According to r2SCANh, CrRu12Ge10As in P3, trigonal has a formation energy of -0.29 eV per atom.